{"formula": "α-SrSiO3", "sg": "C2/c, no. 15", "xc": "r2SCAN+rVV10", "magnetic moment per atom [Bohr magnetons per atom]": 0.00}